Calculated properties

Crystal  Space group  Case  Method  Remark  top zone-centre optical mode [cm^-1]
HfZn2O4  C2/m, no. 12  +0.5% biaxial strain in the (010) plane  MACE-MPA-0+D3(BJ) (machine-learned potential)  without LO-TO splitting  704
Bi2Zr3  R-3m, no. 166  -  r²SCAN  without LO-TO splitting  200